Computed values

OSbSe [I4/mmm, #139], same cell size and shape as SbSO; SevenNet-0 (machine-learned potential) (remark: without LO-TO splitting); ω_max(Γ) 398 cm⁻¹
Cs₂H₉Ni₃Rb [R3̄m, #166]; r2SCAN (remark: without LO-TO splitting); ω_max(Γ) 1513 cm⁻¹
AsBi₃Mg₂ [C2, #5]; PET-OMat-S+D3(BJ) (machine-learned potential) (remark: doubtful: it relaxed to a cell whose proportions differ from the given one's by over 8%; without LO-TO splitting); ω_max(Γ) 261 cm⁻¹
CuGaPd₂ [Fm3̄m, #225]; r2SCAN (remark: without LO-TO splitting); ω_max(Γ) 201 cm⁻¹
SiTa₂ [I4/mcm, #140], (001)-plane biaxial strain: +3%, cell clamped out of plane; PBEsol (remark: without LO-TO splitting); ω_max(Γ) 422 cm⁻¹
Ca₃In₂O₆ [I4/mmm, #139]; r2SCAN+D3(BJ) (remark: without LO-TO splitting); ω_max(Γ) 698 cm⁻¹
BeZn2S3 [Imm2], at 9 GPa; r2SCAN (remark: without LO-TO splitting); ω_max(Γ) 609 cm⁻¹
ordered InP₀.₇₅As₀.₂₅ [Amm2, #38]; r2SCAN (remark: without LO-TO splitting); ω_max(Γ) 322 cm⁻¹
Mo₂S₂SeTe [Cm, #8], +2% isotropic strain within the (100) plane; PET-OMAD-S+D3(BJ) (machine-learned potential) (remark: without LO-TO splitting); ω_max(Γ) 421 cm⁻¹
NaAg2AlCl6 [R3]; PBEsol (remark: without LO-TO splitting); ω_max(Γ) 336 cm⁻¹
Fe₃Hf₈Ni [P422, #89]; PET-OMat-S (machine-learned potential) (remark: without LO-TO splitting); ω_max(Γ) 258 cm⁻¹
Hf₂IrNbO₈ [Cmm2, #35]; PBEsol (remark: without LO-TO splitting); ω_max(Γ) 776 cm⁻¹
AlGaIn₂S₄ [I4̄, #82]; LDA (remark: without LO-TO splitting); ω_max(Γ) 448 cm⁻¹
MoCrB2 [Amm2]; r2SCAN (remark: without LO-TO splitting); ω_max(Γ) 782 cm⁻¹
B₂GaInN₄ [Amm2, #38], uniaxial strain ∥ [010]: +3.6%; r2SCAN+D3(BJ)-ATM (remark: without LO-TO splitting); ω_max(Γ) 934 cm⁻¹
BeTe₂Zn [P3m1, #156]; PET-OMAD-S+D3(BJ) (machine-learned potential) (remark: without LO-TO splitting); ω_max(Γ) 475 cm⁻¹
NiSiZr [I4/mmm, #139]; MACE-MPA-0 (machine-learned potential) (remark: without LO-TO splitting); ω_max(Γ) 315 cm⁻¹
TiSnPt2Se8 [P2/m]; rVV10 (remark: without LO-TO splitting); ω_max(Γ) 219 cm⁻¹
KIBr2 [P63/mmc]; MACE-MPA-0 (machine-learned potential) (remark: without LO-TO splitting); ω_max(Γ) 226 cm⁻¹
Br₅Ca₄P [C2/m, #12]; r2SCAN (remark: without LO-TO splitting); ω_max(Γ) 283 cm⁻¹
Al₄As₄GaSb [I4̄m2, #119]; r2SCAN (remark: without LO-TO splitting); ω_max(Γ) 383 cm⁻¹
AlAs₂B [P4̄m2, #115], -0.75% isotropic strain within the (001) plane; r2SCAN (remark: without LO-TO splitting); ω_max(Γ) 637 cm⁻¹
InMg₂SnSr [I4mm, #107], [110]–[001] shear strain: +1.8%; PET-OMAD-S (machine-learned potential) (remark: without LO-TO splitting); ω_max(Γ) 231 cm⁻¹
Ca₂S₃Sn [P3̄m1, #164]; PBEsol (remark: without LO-TO splitting); ω_max(Γ) 297 cm⁻¹